First-principles data

We ran PBEsol on HSE06 geometries on a Mn(Ga)-As(N) pair in α-gallium nitride (charge +2, spin 1, about C3v symmetry, nucleus: Mn with 3 N at 1.80 to 1.81 Å and 1 As at 2.23 Å, part of the defect and with the most spin) (remark: not checked against measurements) and found that its e²Qq/h (⁵⁵Mn) is 9.56 MHz.